DFT results

According to DFT (r2SCAN), monoclinic K₃AgZn₂Se₄ (Cm, no. 8) has a mean distance from the Ag site to its 8 nearest neighbours of 3.284 Å.